Pt3TaCa2Si4 [C222, No. 21], Ni dopant on a Pt site (4-fold site), 1 in every 9 substituted / vdW-DF2 / electronic density of states near the Fermi level (within about 0.4 eV) 0.470 states/eV per atom
Y2SSeH2 [P-3m1, No. 164] / DD-PBE0 / computed largest gap near EF 2.759 eV / computed energy gap between occupied and unoccupied states 2.759 eV